Simulation summary

compound, space group, theory, calculated smallest valence-to-conduction band separation at the same k-point [eV], measured
CaGaLaO4, #36, HSE, 5.43, -
chalcopyrite P2SiZn, -, r²SCAN, 1.57, smallest direct gap 2.96 eV (298 K)